Relaxed structures from a DFT study of Ge on Si's site at the Si core of the Frank partial of vacancy type in SiC (P63mc)

They can include metastable forms and reference structures, such as a clean host or a free molecule. Learned potentials proposed many of the starting structures, and made any amorphous part.

The defect in the dipole's cell (C360GeSi359, charge -2), relaxed in r2SCAN:
720
Lattice="15.9459 -19.0004 0.0069 16.0182 19.0004 0.1043 0 0 12.3107" pbc="T T T"
C 21.253 -8.997 0.05
C 14.196 -6.485 0.045
Si 24.799 -8.035 0.066
C 19.481 -6.547 0.062
Si 15.983 -5.927 0.059
Si 21.237 -5.861 0.066
C 16.029 -4.058 0.087
C 21.25 -4.001 0.079
C 10.708 -3.706 0.06
Si 17.795 -3.434 0.088
Si 12.549 -3.335 0.09
Si 22.989 -3.307 0.071
C 17.866 -1.564 0.111
Si 16.131 -0.932 0.129
Si 21.344 -0.9 0.102
C 28.115 -0.305 0.103
C 16.109 0.931 0.148
C 21.225 0.918 0.141
Si 19.518 1.544 0.131
C 8.986 2.864 0.114
C 14.288 3.411 0.142
C 19.485 3.42 0.114
Si 10.731 3.747 0.143
Si 21.254 3.97 0.105
Si 16.031 4.056 0.126
C 10.688 5.606 0.108
Si 7.118 5.747 0.064
C 21.277 5.843 0.092
C 16.009 5.931 0.106
Si 12.458 6.377 0.108
Si 17.774 6.567 0.098
C 7.128 7.654 0.063
C 12.468 8.254 0.091
C 17.769 8.462 0.083
Si 10.66 8.685 0.084
Si 15.993 9.077 0.085
C 10.664 10.565 0.069
C 12.688 -1.509 0.166
Si 10.978 -0.869 0.22
Si 14.382 1.551 0.178
C 11.037 0.92 0.277
Si 9.219 1.023 0.388
Si 6.353 0.23 1.224
C 7.998 -3.318 1.406
Si 4.456 -2.307 1.425
C 4.493 -0.358 1.353
C 16.787 -16.753 1.486
C 18.62 -14.2 1.525
C 13.239 -14.033 1.518
Si 15.032 -13.488 1.524
Si 20.407 -13.518 1.549
C 15.046 -11.567 1.547
C 9.733 -11.094 1.528
Si 13.288 -10.82 1.542
C 7.946 -8.387 1.506
Si 11.514 -8.146 1.541
C 6.165 -5.676 1.48
Si 7.97 -5.226 1.464
C 2.63 -2.903 1.457
Si 0.792 0.322 1.451
C 6.348 2.285 1.48
Si 2.663 2.877 1.478
C 20.403 -11.588 1.574
Si 18.609 -10.995 1.562
C 18.599 -9.096 1.578
C 13.268 -8.926 1.556
C 23.925 -8.747 1.603
Si 16.831 -8.454 1.574
Si 22.119 -8.303 1.594
C 16.844 -6.566 1.595
C 22.118 -6.438 1.604
C 11.52 -6.263 1.555
Si 18.611 -5.933 1.603
Si 13.34 -5.83 1.586
Si 23.866 -5.703 1.605
C 18.644 -4.064 1.623
C 13.396 -3.981 1.625
C 23.843 -3.89 1.608
Si 15.183 -3.415 1.631
Si 20.397 -3.399 1.622
Si 9.816 -3.011 1.603
Si 25.487 -2.952 1.606
C 29.119 -2.943 1.602
C 20.482 -1.545 1.64
Si 24.216 -1.067 1.599
C 30.912 -0.308 1.582
C 25.292 0.465 1.563
Si 27.191 0.521 1.597
C 27.376 2.523 1.602
Si 29.186 3.024 1.603
Si 8.036 3.308 1.628
C 22.097 3.35 1.642
Si 23.883 3.788 1.613
C 8.029 5.218 1.615
C 23.936 5.647 1.617
C 18.64 5.93 1.638
Si 25.755 6.002 1.624
Si 9.777 6.099 1.64
Si 15.127 6.536 1.643
Si 20.421 6.496 1.63
C 9.798 7.982 1.625
Si 7.983 8.377 1.604
C 15.123 8.423 1.627
C 20.418 8.386 1.619
Si 23.994 8.718 1.618
Si 13.33 8.944 1.627
Si 18.658 9.071 1.62
C 13.319 10.842 1.611
C 18.643 10.973 1.607
Si 11.51 11.306 1.607
Si 22.203 11.411 1.604
Si 16.859 11.631 1.607
C 11.496 13.219 1.6
C 16.843 13.553 1.594
Si 13.219 14.09 1.6
Si 18.639 14.171 1.584
Si 14.975 16.753 1.582
C 15.272 -1.552 1.669
Si 13.548 -0.914 1.701
Si 18.729 -0.932 1.651
C 13.559 0.928 1.73
C 18.669 0.928 1.672
Si 22.195 1.48 1.675
Si 16.947 1.561 1.683
C 11.675 3.322 1.693
C 16.889 3.44 1.665
Si 13.408 3.991 1.678
Si 18.644 4.049 1.653
C 13.37 5.842 1.65
C 9.948 -1.179 1.79
Si 11.823 1.508 1.79
C 8.761 -0.07 2.037
C 7.281 -0.562 2.607
Si 7.18 -2.512 2.901
Si 3.566 0.304 2.929
C 14.048 -16.691 3.034
Si 15.873 -16.099 3.032
Si 8.848 -7.852 3.045
C 8.833 -5.95 3.021
Si 5.313 -4.95 3.012
C 5.346 -3.004 2.973
C 1.726 -0.326 2.975
C 3.588 2.237 3.007
Si 5.403 2.908 3.029
C 15.918 -14.171 3.058
Si 17.713 -13.556 3.068
Si 12.384 -13.296 3.06
C 17.72 -11.636 3.095
C 12.389 -11.378 3.077
Si 15.944 -10.968 3.09
Si 21.265 -10.883 3.121
Si 10.638 -10.57 3.069
C 15.937 -9.072 3.107
C 21.253 -8.997 3.127
C 10.602 -8.674 3.075
Si 14.179 -8.364 3.101
Si 19.474 -8.432 3.123
Si 24.799 -8.035 3.144
C 14.196 -6.485 3.122
C 19.481 -6.547 3.14
C 24.801 -6.168 3.144
Si 15.983 -5.927 3.137
Si 21.237 -5.86 3.144
Si 10.661 -5.571 3.094
Si 26.519 -5.252 3.145
C 10.708 -3.706 3.138
Si 22.992 -3.306 3.147
C 26.491 -3.327 3.144
Si 28.161 -2.325 3.137
C 23.151 -1.421 3.146
C 28.086 -0.272 3.132
Si 29.965 0.352 3.123
Si 24.46 1.261 3.099
C 24.714 3.103 3.143
Si 26.544 3.32 3.146
C 5.384 4.871 3.08
Si 7.118 5.747 3.141
C 7.128 7.654 3.141
C 10.664 10.565 3.146
C 21.305 10.844 3.145
C 15.975 10.98 3.149
Si 14.175 11.553 3.148
Si 19.54 11.582 3.143
C 14.15 13.491 3.138
C 19.53 13.504 3.126
Si 15.93 14.186 3.132
C 15.909 16.114 3.119
Si 17.729 16.749 3.1
C 16.029 -4.058 3.165
C 21.252 -4 3.157
Si 17.796 -3.434 3.166
Si 12.548 -3.335 3.168
C 17.867 -1.564 3.189
C 12.687 -1.509 3.243
Si 16.131 -0.933 3.207
Si 21.351 -0.898 3.178
C 16.11 0.931 3.227
C 21.245 0.919 3.214
Si 19.53 1.543 3.207
C 8.985 2.865 3.192
C 14.288 3.411 3.22
C 19.489 3.419 3.191
Si 10.731 3.747 3.221
Si 21.258 3.966 3.181
Si 16.032 4.055 3.203
C 26.609 5.254 3.159
C 10.687 5.606 3.186
C 21.278 5.841 3.169
C 16.009 5.93 3.184
Si 23.078 6.319 3.157
Si 12.458 6.376 3.186
Si 17.774 6.566 3.175
C 23.077 8.202 3.156
C 12.468 8.254 3.169
C 17.768 8.461 3.161
Si 10.66 8.685 3.162
Si 21.323 8.948 3.156
Si 15.994 9.076 3.163
Si 10.978 -0.869 3.298
Si 14.382 1.551 3.256
C 11.037 0.92 3.355
Si 9.219 1.023 3.466
Si 6.353 0.229 4.302
C 4.495 -0.358 4.431
Si 7.97 -5.226 4.542
C 7.998 -3.318 4.484
C 2.631 -2.904 4.534
Si 4.457 -2.307 4.503
Si 0.791 0.322 4.526
C 16.787 -16.753 4.564
C 18.62 -14.2 4.603
C 13.24 -14.033 4.596
Si 15.033 -13.487 4.602
Si 20.407 -13.518 4.627
C 15.046 -11.567 4.624
C 9.733 -11.096 4.605
Si 18.609 -10.995 4.64
Si 13.288 -10.82 4.62
C 13.268 -8.926 4.633
C 7.946 -8.387 4.584
Si 11.514 -8.146 4.619
C 11.52 -6.263 4.633
C 6.165 -5.676 4.558
C 25.302 0.464 4.64
C 6.349 2.285 4.558
Si 2.663 2.877 4.556
C 20.403 -11.589 4.651
C 18.599 -9.096 4.656
C 23.925 -8.747 4.68
Si 16.831 -8.455 4.652
Si 22.119 -8.302 4.671
C 16.844 -6.566 4.673
C 22.118 -6.438 4.682
Si 18.611 -5.933 4.68
Si 13.34 -5.83 4.663
Si 23.866 -5.703 4.683
C 18.645 -4.064 4.7
C 13.396 -3.981 4.703
C 23.843 -3.889 4.686
Si 15.183 -3.415 4.709
Si 20.399 -3.398 4.699
Si 9.816 -3.011 4.68
Si 25.487 -2.953 4.684
C 29.115 -2.937 4.674
C 15.272 -1.552 4.746
C 20.486 -1.544 4.717
Si 24.22 -1.066 4.677
Si 18.732 -0.932 4.728
C 30.906 -0.307 4.655
Si 27.195 0.526 4.661
C 18.675 0.928 4.747
C 27.378 2.525 4.681
Si 29.188 3.025 4.681
Si 8.036 3.308 4.705
C 22.1 3.349 4.72
C 16.891 3.439 4.742
Si 23.886 3.785 4.688
Si 18.645 4.048 4.73
C 8.029 5.218 4.692
C 23.937 5.645 4.692
C 13.37 5.842 4.728
C 18.641 5.929 4.715
Si 25.756 5.999 4.699
Si 9.777 6.099 4.718
Si 15.127 6.536 4.72
Si 20.421 6.495 4.707
C 9.798 7.982 4.703
Si 7.983 8.377 4.682
C 15.123 8.423 4.705
C 20.418 8.385 4.696
Si 23.995 8.718 4.695
Si 13.33 8.943 4.704
Si 18.658 9.071 4.697
C 13.319 10.841 4.689
C 18.643 10.973 4.685
Si 11.51 11.306 4.684
Si 22.203 11.411 4.682
Si 16.86 11.63 4.685
C 11.496 13.219 4.677
C 16.844 13.553 4.671
Si 13.218 14.091 4.675
Si 18.64 14.171 4.662
Si 14.974 16.755 4.657
Si 13.548 -0.914 4.779
C 13.558 0.928 4.807
Si 22.203 1.479 4.764
Si 16.951 1.561 4.759
C 11.675 3.322 4.77
Si 13.408 3.991 4.756
C 9.947 -1.179 4.867
Si 11.823 1.508 4.867
C 8.761 -0.07 5.115
C 7.281 -0.562 5.685
Si 7.18 -2.512 5.979
Si 3.566 0.304 6.005
C 14.048 -16.691 6.111
Si 15.873 -16.099 6.11
C 15.918 -14.171 6.136
Si 17.713 -13.556 6.146
Si 12.384 -13.297 6.138
Si 10.638 -10.57 6.146
Si 8.847 -7.852 6.122
C 8.833 -5.95 6.099
Si 5.313 -4.95 6.09
C 5.346 -3.004 6.051
C 1.726 -0.326 6.05
C 3.588 2.237 6.085
Si 5.403 2.908 6.106
C 17.72 -11.636 6.173
C 12.388 -11.379 6.155
Si 15.944 -10.968 6.168
Si 21.265 -10.883 6.198
C 15.937 -9.072 6.185
C 21.253 -8.997 6.205
C 10.602 -8.674 6.152
Si 14.179 -8.364 6.178
Si 19.474 -8.432 6.2
Si 24.799 -8.035 6.221
C 14.196 -6.485 6.2
C 19.481 -6.547 6.217
C 24.801 -6.168 6.221
Si 15.983 -5.927 6.214
Si 21.237 -5.86 6.222
Si 10.661 -5.571 6.171
Si 26.519 -5.252 6.223
C 16.029 -4.058 6.242
C 21.252 -4 6.235
C 10.708 -3.706 6.216
Si 17.796 -3.434 6.243
Si 12.548 -3.335 6.246
Si 22.992 -3.306 6.225
C 26.491 -3.328 6.221
Si 28.161 -2.326 6.211
C 23.151 -1.421 6.223
C 28.085 -0.272 6.194
Si 29.965 0.352 6.198
Si 24.461 1.261 6.157
C 24.713 3.102 6.22
Si 26.544 3.32 6.224
C 5.384 4.871 6.158
C 26.609 5.254 6.237
Si 7.118 5.747 6.219
C 21.278 5.841 6.246
Si 23.078 6.319 6.233
C 7.128 7.654 6.218
C 23.077 8.202 6.233
C 12.468 8.254 6.247
C 17.769 8.461 6.238
Si 10.66 8.685 6.239
Si 21.323 8.948 6.233
Si 15.994 9.076 6.24
C 10.664 10.565 6.224
C 21.305 10.844 6.223
C 15.975 10.979 6.226
Si 14.175 11.553 6.225
Si 19.54 11.582 6.221
C 14.15 13.491 6.213
C 19.53 13.504 6.204
Si 15.93 14.186 6.208
C 15.909 16.114 6.194
Si 17.729 16.749 6.177
C 17.867 -1.564 6.265
C 12.687 -1.509 6.321
Si 16.131 -0.933 6.283
Si 21.352 -0.899 6.257
C 16.111 0.931 6.302
C 21.246 0.92 6.297
Si 19.53 1.543 6.287
Si 14.382 1.551 6.333
C 8.985 2.865 6.269
C 14.289 3.411 6.297
C 19.488 3.419 6.269
Si 10.731 3.747 6.298
Si 21.258 3.967 6.258
Si 16.032 4.055 6.28
C 10.687 5.606 6.264
C 16.009 5.93 6.261
Si 12.458 6.376 6.263
Si 17.774 6.566 6.252
Si 10.978 -0.869 6.376
C 11.037 0.92 6.433
Si 9.219 1.023 6.544
Si 6.353 0.23 7.379
C 4.493 -0.358 7.509
C 16.787 -16.753 7.641
C 6.165 -5.676 7.635
Si 7.97 -5.226 7.62
C 7.998 -3.318 7.562
C 2.63 -2.903 7.612
Si 4.457 -2.307 7.58
Si 0.792 0.321 7.602
C 6.348 2.285 7.635
Si 2.663 2.877 7.633
C 18.62 -14.2 7.68
C 13.238 -14.034 7.674
Si 15.032 -13.488 7.679
Si 20.407 -13.518 7.704
C 15.046 -11.567 7.702
C 20.403 -11.588 7.729
C 9.732 -11.094 7.681
Si 18.609 -10.995 7.717
Si 13.288 -10.82 7.697
C 18.599 -9.096 7.733
C 13.268 -8.926 7.711
Si 16.831 -8.454 7.729
C 7.946 -8.387 7.661
Si 22.119 -8.303 7.749
Si 11.514 -8.146 7.697
C 11.52 -6.263 7.711
Si 13.34 -5.83 7.741
C 29.119 -2.943 7.746
C 30.912 -0.308 7.728
C 25.29 0.465 7.717
Si 27.192 0.521 7.725
C 16.843 13.553 7.749
Si 13.219 14.09 7.75
Si 18.639 14.171 7.74
Si 14.975 16.753 7.733
C 23.925 -8.747 7.758
C 16.844 -6.566 7.75
C 22.118 -6.438 7.759
Si 18.611 -5.933 7.758
Si 23.866 -5.704 7.76
C 18.644 -4.064 7.778
C 13.396 -3.981 7.78
C 23.843 -3.89 7.763
Si 15.183 -3.415 7.786
Si 20.397 -3.399 7.776
Si 9.816 -3.011 7.758
Si 25.487 -2.954 7.762
C 15.272 -1.552 7.823
C 20.482 -1.545 7.793
Si 24.216 -1.069 7.755
Si 18.729 -0.932 7.804
C 18.67 0.929 7.824
Si 16.948 1.561 7.836
C 27.375 2.523 7.76
Si 29.186 3.024 7.759
Si 8.036 3.308 7.783
C 11.675 3.322 7.848
C 16.89 3.44 7.82
C 22.096 3.352 7.799
Si 23.883 3.788 7.763
Si 13.408 3.991 7.833
Si 18.644 4.049 7.807
C 8.029 5.218 7.77
C 23.935 5.647 7.768
C 13.37 5.842 7.805
C 18.64 5.93 7.792
Si 25.755 6.003 7.775
Si 9.777 6.099 7.795
Si 15.127 6.536 7.798
Si 20.421 6.496 7.784
C 9.798 7.982 7.78
Si 7.983 8.377 7.76
C 15.123 8.423 7.782
C 20.418 8.386 7.773
Si 23.994 8.718 7.773
Si 13.33 8.944 7.782
Si 18.658 9.071 7.775
C 13.319 10.842 7.766
C 18.643 10.973 7.762
Si 11.51 11.306 7.762
Si 22.203 11.411 7.76
Si 16.859 11.631 7.762
C 11.496 13.219 7.755
C 9.947 -1.179 7.945
Si 13.548 -0.914 7.856
C 13.558 0.928 7.884
Si 11.823 1.508 7.945
Si 22.189 1.483 7.855
C 8.761 -0.07 8.193
C 7.281 -0.562 8.763
C 5.346 -3.004 9.129
Si 7.18 -2.512 9.056
C 1.723 -0.326 9.129
Si 3.565 0.304 9.083
C 14.045 -16.693 9.189
Si 15.872 -16.1 9.187
C 15.918 -14.172 9.214
Si 17.713 -13.556 9.223
Si 12.383 -13.294 9.216
C 12.388 -11.377 9.233
Si 15.944 -10.967 9.245
Si 10.637 -10.57 9.224
C 10.602 -8.675 9.23
Si 8.847 -7.852 9.2
C 8.833 -5.95 9.177
Si 10.661 -5.571 9.249
Si 5.313 -4.95 9.167
C 28.114 -0.305 9.222
Si 24.43 1.272 9.223
C 3.588 2.237 9.163
Si 5.403 2.908 9.184
C 5.384 4.871 9.236
C 17.72 -11.636 9.25
Si 21.265 -10.883 9.276
C 15.937 -9.071 9.262
C 21.253 -8.997 9.283
Si 14.179 -8.363 9.256
Si 19.474 -8.432 9.278
Si 24.799 -8.035 9.299
C 14.196 -6.485 9.277
C 19.48 -6.547 9.295
C 24.801 -6.168 9.299
Si 15.983 -5.927 9.292
Si 21.237 -5.861 9.299
Si 26.519 -5.252 9.3
C 16.029 -4.058 9.32
C 21.25 -4.001 9.312
C 10.708 -3.706 9.293
Si 17.795 -3.434 9.32
Si 12.549 -3.335 9.323
Si 22.989 -3.308 9.301
C 26.493 -3.328 9.298
Si 28.167 -2.333 9.28
C 17.866 -1.564 9.343
C 23.141 -1.425 9.297
Si 21.345 -0.9 9.333
Si 29.97 0.347 9.268
C 8.986 2.864 9.347
C 24.706 3.106 9.295
Si 26.538 3.333 9.297
C 19.485 3.42 9.346
Si 21.254 3.97 9.337
C 26.605 5.261 9.311
C 10.688 5.606 9.341
Si 7.118 5.747 9.297
C 21.277 5.844 9.324
C 16.009 5.931 9.339
Si 23.078 6.319 9.311
Si 12.458 6.377 9.341
Si 17.774 6.567 9.33
C 7.128 7.654 9.296
C 23.077 8.202 9.311
C 12.468 8.254 9.324
C 17.769 8.462 9.316
Si 10.66 8.685 9.317
Si 21.323 8.948 9.311
Si 15.993 9.077 9.318
C 10.664 10.565 9.302
C 21.305 10.844 9.3
C 15.975 10.98 9.304
Si 14.175 11.554 9.303
Si 19.54 11.582 9.298
C 14.149 13.493 9.292
C 19.529 13.505 9.281
Si 15.929 14.187 9.286
C 15.907 16.115 9.273
Si 17.728 16.749 9.255
C 12.688 -1.509 9.399
Si 16.131 -0.932 9.361
C 16.109 0.931 9.38
C 21.229 0.919 9.375
Si 19.519 1.544 9.364
Si 14.381 1.551 9.41
C 14.288 3.411 9.375
Si 10.731 3.747 9.376
Si 16.031 4.055 9.358
Si 10.978 -0.869 9.453
C 11.037 0.92 9.51
Si 9.219 1.023 9.621
Si 6.353 0.229 10.457
C 7.998 -3.318 10.639
C 4.493 -0.358 10.586
C 16.786 -16.754 10.719
C 7.946 -8.387 10.739
C 6.165 -5.676 10.713
Si 7.97 -5.226 10.697
C 2.63 -2.903 10.69
Si 4.456 -2.307 10.658
Si 0.789 0.322 10.681
C 6.348 2.285 10.713
Si 2.663 2.877 10.711
C 18.62 -14.2 10.758
C 13.243 -14.026 10.751
Si 15.034 -13.484 10.757
Si 20.406 -13.518 10.782
C 15.047 -11.565 10.78
C 20.403 -11.589 10.807
C 9.732 -11.095 10.76
Si 18.609 -10.995 10.795
Si 13.288 -10.82 10.775
C 18.599 -9.096 10.811
C 13.268 -8.926 10.789
C 23.925 -8.747 10.836
Si 16.831 -8.454 10.807
Si 22.119 -8.302 10.827
Si 11.514 -8.146 10.774
C 16.844 -6.566 10.828
C 22.118 -6.437 10.837
C 11.52 -6.263 10.788
Si 18.611 -5.933 10.836
Si 13.34 -5.83 10.818
Si 23.867 -5.702 10.838
C 23.843 -3.887 10.841
Si 9.816 -3.011 10.836
Si 25.489 -2.948 10.839
C 29.114 -2.936 10.829
Si 24.193 -1.075 10.833
C 30.902 -0.308 10.81
C 25.199 0.485 10.795
Ge 27.176 0.513 10.817
C 27.373 2.588 10.837
Si 29.189 3.035 10.837
Si 23.88 3.784 10.844
C 8.029 5.218 10.848
C 23.934 5.645 10.848
Si 7.983 8.377 10.838
C 13.319 10.842 10.844
C 18.643 10.973 10.84
Si 11.51 11.306 10.84
Si 22.203 11.411 10.838
Si 16.859 11.631 10.84
C 11.495 13.219 10.833
C 16.843 13.553 10.827
Si 13.217 14.092 10.83
Si 18.639 14.171 10.817
Si 14.972 16.754 10.813
C 18.644 -4.064 10.856
C 13.396 -3.981 10.858
Si 15.183 -3.415 10.864
Si 20.397 -3.4 10.855
C 15.272 -1.552 10.901
C 20.481 -1.546 10.872
Si 13.548 -0.913 10.934
Si 18.728 -0.932 10.883
C 18.666 0.928 10.903
Si 22.17 1.486 10.926
Si 16.945 1.561 10.914
Si 8.036 3.308 10.861
C 11.675 3.322 10.926
C 16.889 3.44 10.898
C 22.091 3.355 10.876
Si 13.408 3.991 10.911
Si 18.643 4.05 10.885
C 13.37 5.842 10.883
C 18.64 5.93 10.87
Si 25.753 6.001 10.855
Si 9.777 6.099 10.873
Si 15.127 6.536 10.876
Si 20.421 6.497 10.862
C 9.798 7.982 10.858
C 15.123 8.423 10.86
C 20.418 8.386 10.851
Si 23.994 8.718 10.851
Si 13.33 8.944 10.86
Si 18.658 9.072 10.852
C 9.948 -1.179 11.023
C 13.559 0.928 10.962
Si 11.823 1.508 11.023
C 8.761 -0.07 11.27
C 7.281 -0.562 11.84
Si 7.18 -2.512 12.134
Si 5.313 -4.95 12.245
C 5.346 -3.004 12.206
C 1.723 -0.326 12.207
Si 3.565 0.304 12.161
C 3.588 2.237 12.24
C 14.046 -16.693 12.266
Si 15.872 -16.1 12.265
C 15.918 -14.172 12.291
Si 17.713 -13.556 12.301
Si 12.383 -13.294 12.294
C 17.72 -11.636 12.328
C 12.388 -11.377 12.31
Si 15.944 -10.967 12.323
Si 10.637 -10.57 12.302
C 15.937 -9.071 12.34
C 10.602 -8.675 12.307
Si 14.179 -8.363 12.334
Si 8.847 -7.852 12.278
C 8.833 -5.95 12.254
Si 10.661 -5.571 12.326
Si 24.421 1.272 12.347
Si 5.403 2.908 12.261
C 5.384 4.871 12.313
Si 17.728 16.749 12.333
Si 21.265 -10.883 12.354
Si 19.474 -8.432 12.355
C 24.801 -6.168 12.377
Si 26.519 -5.252 12.378
C 26.493 -3.327 12.378
Si 28.168 -2.333 12.378
C 23.141 -1.423 12.382
Si 29.97 0.347 12.363
C 24.707 3.107 12.379
Si 26.537 3.332 12.384
C 26.606 5.261 12.395
Si 23.078 6.319 12.39
C 23.077 8.202 12.389
Si 21.323 8.948 12.389
C 21.305 10.844 12.378
C 15.975 10.98 12.382
Si 14.175 11.554 12.381
Si 19.54 11.582 12.376
C 14.149 13.493 12.37
C 19.529 13.505 12.359
Si 15.929 14.187 12.364
C 15.907 16.115 12.351
